α-As2Te3 in C2/m, Pd on As's site, on the 4i site with 6 Te neighbours at a mean 2.87 Å by DD-RSH-CAM (remark: this charge state isn't settled) → Pd–Te nearest-neighbour bond length for charge +1 2.61 Å, Δr(Pd) from the lattice site, q = +1 0.16 Å, Pd–Te nearest-neighbour bond length for charge -1 2.59 Å, Δr(Pd) from the lattice site, q = -1 0.10 Å
rhombohedral dibismuth tritelluride in R3̄m, Pd on the Bi site by DD-RSH-CAM → Pd–Te nearest-neighbour bond length for charge -2 2.79 Å, Δr(Pd) from the lattice site, q = -2 0.17 Å, Pd–Te nearest-neighbour bond length for charge -3 2.65 Å, Δr(Pd) from the lattice site, q = -3 1.65 Å